Calculated properties

The reaction [CH3O3S]* + MoO2Cl2 → Cl* + [CH3O3S]MoO2Cl at a full inhibitor layer of methanesulfonic acid (bound by MeSO3H + OH* → CH3SO3* + H2O; 3.4 per nm²) on a-SiO2 slab with 4.1 surface OH per nm² (cell footprint 1.45 nm², gas pressure set to 10 Pa) was studied in transition-state theory on optB88-vdW//r²SCAN+rVV10 (remark: not checked against measurements; one patch of a glass that a learned potential made; the slab has a lower form; with estimated vibrations), where its log10[k_des(product) (s⁻¹)] at 400 °C equals 13.1.